{"compound": "cubic Gd3Sc5O12", "space_group": "Ia-3d, #230", "method": "r2SCAN", "⟨V_Bader⟩(Gd) [Å3]": 14.5, "⟨V_Bader⟩(Sc) [Å3]": 9.2, "⟨V_Bader⟩(O) [Å3]": 14.7}
{"compound": "tetragonal Mg2Ir2PdZn5", "space_group": "P4/mbm, #127", "method": "r2SCAN", "⟨V_Bader⟩(Mg) [Å3]": 6.1, "⟨V_Bader⟩(Ir) [Å3]": 25.6, "⟨V_Bader⟩(Pd) [Å3]": 19.8, "⟨V_Bader⟩(Zn) [Å3]": 14.7}
{"compound": "trigonal LaMg2P2", "space_group": "P-3m1, #164", "method": "r2SCAN", "⟨V_Bader⟩(La) [Å3]": 23.6, "⟨V_Bader⟩(Mg) [Å3]": 6.4, "⟨V_Bader⟩(P) [Å3]": 37.6}
{"compound": "monoclinic YBS3O12", "space_group": "C2/c, #15", "method": "r2SCAN", "⟨V_Bader⟩(Y) [Å3]": 12.3, "⟨V_Bader⟩(B) [Å3]": 1.1, "⟨V_Bader⟩(S) [Å3]": 3.4, "⟨V_Bader⟩(O) [Å3]": 14.9}
{"compound": "HfCu4Al8", "space_group": "I4/mmm", "method": "r2SCAN", "⟨V_Bader⟩(Hf) [Å3]": 16.8, "⟨V_Bader⟩(Cu) [Å3]": 18.6, "⟨V_Bader⟩(Al) [Å3]": 12.0}
{"compound": "orthorhombic Y4Zn5Ge6", "space_group": "Cmc2_1, #36", "method": "r2SCAN", "⟨V_Bader⟩(Y) [Å3]": 16.0, "⟨V_Bader⟩(Zn) [Å3]": 16.0, "⟨V_Bader⟩(Ge) [Å3]": 25.7}
{"compound": "orthorhombic NaCaVO4", "space_group": "Cmcm, #63", "method": "r2SCAN", "⟨V_Bader⟩(Na) [Å3]": 8.8, "⟨V_Bader⟩(Ca) [Å3]": 11.9, "⟨V_Bader⟩(V) [Å3]": 7.6, "⟨V_Bader⟩(O) [Å3]": 17.1}
{"compound": "tetragonal SrCu2Ge2", "space_group": "P4/nmm, #129", "method": "r2SCAN", "⟨V_Bader⟩(Sr) [Å3]": 17.8, "⟨V_Bader⟩(Cu) [Å3]": 15.9, "⟨V_Bader⟩(Ge) [Å3]": 21.2}
{"compound": "tetragonal Sr4Mg", "space_group": "I4/m, #87", "method": "r2SCAN", "⟨V_Bader⟩(Sr) [Å3]": 42.5, "⟨V_Bader⟩(Mg) [Å3]": 75.2}
{"compound": "rhombohedral In3Ga3Bi", "space_group": "R-3, #148", "method": "r2SCAN", "⟨V_Bader⟩(In) [Å3]": 25.2, "⟨V_Bader⟩(Ga) [Å3]": 20.9, "⟨V_Bader⟩(Bi) [Å3]": 31.5}
{"compound": "monoclinic RbSrSbS4", "space_group": "P2_1/m, #11", "method": "r²SCAN+rVV10", "⟨V_Bader⟩(Rb) [Å3]": 28.5, "⟨V_Bader⟩(Sr) [Å3]": 19.4, "⟨V_Bader⟩(Sb) [Å3]": 18.1, "⟨V_Bader⟩(S) [Å3]": 35.3}
{"compound": "monoclinic Cs8ZrMo6O24", "space_group": "C2/m, #12", "method": "r2SCAN", "⟨V_Bader⟩(Cs) [Å3]": 34.6, "⟨V_Bader⟩(Zr) [Å3]": 10.3, "⟨V_Bader⟩(Mo) [Å3]": 11.4, "⟨V_Bader⟩(O) [Å3]": 18.6}
{"compound": "orthorhombic Mg3RhGa", "space_group": "Pmmn, #59", "method": "r2SCAN", "⟨V_Bader⟩(Mg) [Å3]": 7.0, "⟨V_Bader⟩(Rh) [Å3]": 36.9, "⟨V_Bader⟩(Ga) [Å3]": 33.5}
{"compound": "Co4Zn3", "space_group": "I4/mmm", "method": "r2SCAN", "⟨V_Bader⟩(Co) [Å3]": 11.4, "⟨V_Bader⟩(Zn) [Å3]": 12.5}
{"compound": "orthorhombic TiTa2Sn", "space_group": "Cmcm, #63", "method": "r2SCAN", "⟨V_Bader⟩(Ti) [Å3]": 12.8, "⟨V_Bader⟩(Ta) [Å3]": 18.3, "⟨V_Bader⟩(Sn) [Å3]": 27.6}
{"compound": "orthorhombic Nd3Ni2Sn7", "space_group": "Cmmm, #65", "method": "r2SCAN", "⟨V_Bader⟩(Nd) [Å3]": 21.9, "⟨V_Bader⟩(Ni) [Å3]": 16.1, "⟨V_Bader⟩(Sn) [Å3]": 27.1}
{"compound": "orthorhombic YCoGa3", "space_group": "Pnma, #62", "method": "r2SCAN", "⟨V_Bader⟩(Y) [Å3]": 16.3, "⟨V_Bader⟩(Co) [Å3]": 14.6, "⟨V_Bader⟩(Ga) [Å3]": 18.2}
{"compound": "orthorhombic K2MgPb", "space_group": "Cmcm, #63", "method": "r2SCAN", "⟨V_Bader⟩(K) [Å3]": 27.4, "⟨V_Bader⟩(Mg) [Å3]": 22.4, "⟨V_Bader⟩(Pb) [Å3]": 82.8}
{"compound": "tetragonal MgAu6In", "space_group": "I4/mmm, #139", "method": "r2SCAN", "⟨V_Bader⟩(Mg) [Å3]": 5.7, "⟨V_Bader⟩(Au) [Å3]": 20.7, "⟨V_Bader⟩(In) [Å3]": 15.5}
{"compound": "orthorhombic Y2Rh7P4", "space_group": "Pmn2_1, #31", "method": "r2SCAN", "⟨V_Bader⟩(Y) [Å3]": 14.3, "⟨V_Bader⟩(Rh) [Å3]": 16.3, "⟨V_Bader⟩(P) [Å3]": 14.3}
{"compound": "cubic SrRuZn3", "space_group": "Pm-3m, #221", "method": "r2SCAN", "⟨V_Bader⟩(Sr) [Å3]": 20.8, "⟨V_Bader⟩(Ru) [Å3]": 23.0, "⟨V_Bader⟩(Zn) [Å3]": 22.1}
{"compound": "monoclinic NaMnFeS3", "space_group": "P2_1/m, #11", "method": "r2SCAN", "⟨V_Bader⟩(Na) [Å3]": 9.7, "⟨V_Bader⟩(Mn) [Å3]": 11.2, "⟨V_Bader⟩(Fe) [Å3]": 11.5, "⟨V_Bader⟩(S) [Å3]": 29.6}
{"compound": "cubic AuZr2S4", "space_group": "Fd-3m, #227", "method": "r2SCAN", "⟨V_Bader⟩(Au) [Å3]": 24.6, "⟨V_Bader⟩(Zr) [Å3]": 13.1, "⟨V_Bader⟩(S) [Å3]": 25.3}
{"compound": "monoclinic TlMnGaSe3", "space_group": "P2_1/m, #11", "method": "r²SCAN+rVV10", "⟨V_Bader⟩(Tl) [Å3]": 32.2, "⟨V_Bader⟩(Mn) [Å3]": 13.3, "⟨V_Bader⟩(Ga) [Å3]": 13.9, "⟨V_Bader⟩(Se) [Å3]": 32.1}
{"compound": "rhombohedral Pb2AsAt", "space_group": "R-3m, #166", "method": "r²SCAN+rVV10", "⟨V_Bader⟩(Pb) [Å3]": 28.3, "⟨V_Bader⟩(As) [Å3]": 30.9, "⟨V_Bader⟩(At) [Å3]": 45.9}
{"compound": "Ti2Pt2In", "space_group": "P42/mnm", "method": "r2SCAN", "⟨V_Bader⟩(Ti) [Å3]": 10.0, "⟨V_Bader⟩(Pt) [Å3]": 22.8, "⟨V_Bader⟩(In) [Å3]": 20.0}
{"compound": "trigonal NaFeCrF6", "space_group": "P321, #150", "method": "r²SCAN+U", "⟨V_Bader⟩(Na) [Å3]": 8.0, "⟨V_Bader⟩(Fe) [Å3]": 9.9, "⟨V_Bader⟩(Cr) [Å3]": 7.5, "⟨V_Bader⟩(F) [Å3]": 14.5}
{"compound": "tetragonal SrBr2", "space_group": "P4/n, #85", "method": "r²SCAN+rVV10", "⟨V_Bader⟩(Sr) [Å3]": 19.3, "⟨V_Bader⟩(Br) [Å3]": 37.4}
{"compound": "orthorhombic CsTiO(AsO4)", "space_group": "Pna2_1, #33", "method": "r2SCAN", "⟨V_Bader⟩(Cs) [Å3]": 33.5, "⟨V_Bader⟩(Ti) [Å3]": 7.1, "⟨V_Bader⟩(As) [Å3]": 7.7, "⟨V_Bader⟩(O) [Å3]": 15.2}
{"compound": "Sr2ZrIrO6", "space_group": "Fm-3m", "method": "r2SCAN", "⟨V_Bader⟩(Sr) [Å3]": 16.6, "⟨V_Bader⟩(Zr) [Å3]": 9.6, "⟨V_Bader⟩(Ir) [Å3]": 11.5, "⟨V_Bader⟩(O) [Å3]": 12.9}
{"compound": "tetragonal Fe5Zn2Al", "space_group": "I4/mmm, #139", "method": "r2SCAN", "⟨V_Bader⟩(Fe) [Å3]": 13.2, "⟨V_Bader⟩(Zn) [Å3]": 12.7, "⟨V_Bader⟩(Al) [Å3]": 7.8}
{"compound": "LaCuIn4", "space_group": "Cmcm", "method": "r2SCAN", "⟨V_Bader⟩(La) [Å3]": 24.6, "⟨V_Bader⟩(Cu) [Å3]": 16.9, "⟨V_Bader⟩(In) [Å3]": 25.2}